compound  space group  system  theory  remark  result
C54 titanium disilicide(001) surface  Fddd  thickness t = 4.3 Å  DFT-PBE  doubtful: it includes the strain energy of another functional's geometry  γ_surf 1.85 J m⁻²
LiZn(001) surface  Fd-3m  thickness t = 4.5 Å  PET-OMAD-S (machine-learned potential)  -  γ_surf 0.90 J m⁻²
C38-type manganese aluminum germanide(001) surface  -  thickness t = 17.5 Å  DFT-PBEsol  -  E_vac − E_F 4.65 eV
molybdenum diphosphide(100) surface  C2/m  thickness t = 11.1 Å  DFT-PBE  -  density of states within about 0.2 eV of the Fermi energy 0.399 states/eV per atom